Calculated properties

Cd$_{2}$MnSeTe$_{2}$ (Imm2), (001) plane strained biaxially by -2%
functional: DFT (r2SCAN)
computed E$_{gap}$: 0.82 eV